DFT results

[PBEsol] HfMoSn (space group I4/mmm, No. 139): volume per atom = 19.7 Å3/atom
[r2SCAN+D4] NaCuC2 (space group P4/mmm), -1% uniaxial strain along [100]: volume per atom = 16.7 Å3/atom
[r2SCAN] In2Sc3N5 (space group C2/m, No. 12): lattice constant a = 10.70 angstrom, b = 3.232 angstrom, cell length c = 7.868 angstrom, ρ = 6.070 g/cm3, mean NN distance = 2.246 angstrom, cell angle beta (conventional cell) = 119.1 deg
[PBEsol] K3Sc3Se2STe3 (space group Cm): static k value = 16.4